Computed values

## gaseous bismuth trichloride (BiCl3), Bi atom (bonded to 3 Cl), free molecule
r2SCAN+rVV10 results
shortest bond length Bi-Cl: 2.43 Å
longest bond length Bi-Cl: 2.44 Å